Calculated properties

## MoAl$_2$ intermetallic (Cmmm), (010) slab, 18.2 Å thick film
r2SCAN results
density of electronic states g(E) within roughly 0.2 eV on either side of the Fermi level: 0.738 states/eV per atom

## MgSiN$_2$ (R3m), oxygen on the nitrogen site (3-fold site), 1 in every 14 substituted
PBEsol results
total spin moment m$_s$ of the cell: 1 Bohr magnetons
largest local magnetic moment (spin contribution): 0.204 Bohr magnetons

## K$_6$Cl$_5$Br (C2/m)
PBE results
compression modulus: 19 GPa

## platinum copper telluride PtCuTe$_2$ (P4/mmm)
SevenNet-l3i5 (machine-learned potential) results
atomic volume: 21.4 Å3/atom

## Rb3Cr2Cl9 (P63/mmc), W substituting for Cr, 1 in 4
HSE06 results
remark: doubtful: the run may have ended in a false, metastable or unconverged electronic or spin state
computed maximum gap around the Fermi energy: 2.088 eV
computed electronic gap between occupied and empty levels: 1.399 eV
total spin moment m$_s$ of the cell: 10 Bohr magnetons

## ordered Ge$_{0.5}$Si$_{2.5}$N$_4$ (R$\bar{3}$m), neutral silicon vacancy (4-fold site), 28-site supercell, all Δμ = 0 relative to the elemental phases
PBEsol results
defect formation energy: 10.20 eV

## Co$_2$Pd intermetallic (Immm)
MEAM (force field) results
atomic volume: 12.5 Å3/atom

## SnSiO4 (Cmmm), N substituting for O (4-fold site), 12.5% N
PBE0@PBE results
computed maximum gap around the Fermi energy: 3.571 eV
computed electronic gap between occupied and empty levels: 3.571 eV
total spin moment m$_s$ of the cell: 1 Bohr magnetons
largest local magnetic moment (spin contribution): 0.316 Bohr magnetons

## yttrium nickel silicide YNi$_2$Si$_2$ (I4/mmm), aluminum on the nickel site, 1 in every 10 substituted
AM05 results
density of electronic states g(E) within roughly 0.4 eV on either side of the Fermi level: 0.530 states/eV per atom

## GeSi5P2N6 (Pm)
PBE results
atomic volume: 13.5 Å3/atom

## Ni$_2$In$_3$ intermetallic (P$\bar{3}$m1), (0001) slab, 5.3 Å thick film
PBEsol results
electron work function: 4.48 eV

## hafnium boride HfB$_2$ (P$\bar{3}$m1), lanthanum on the hafnium site, 1 in every 18 substituted
PET-MAD-S 1.6 (machine-learned potential) results
energy of substitution: 4.19 eV

## Sn2GeSSe5, In substituting for Sn (next to 2 S and 4 Se) in a sheet, 16.7% In
revPBE+D3(BJ) results
remark: doubtful
electron work function: 5.81 eV

## Bi$_3$SbSe$_2$Te$_4$ (Cm)
PBEsol results
remark: doubtful: the gap is so narrow that the bands may be crossed or inverted
computed energy gap: 0.11 eV

## wulfenite (PbMoO$_4$)
PBE results
computed energy gap: 2.48 eV

## FeNiP (P-62m), neutral Fe-on-P antisite (next to 3 Fe and 6 Ni), 27-atom cell
PBE results
mean outward relaxation of the nearest neighbours around the defect: 0.068 Å
largest host-atom relaxation distance: 0.096 Å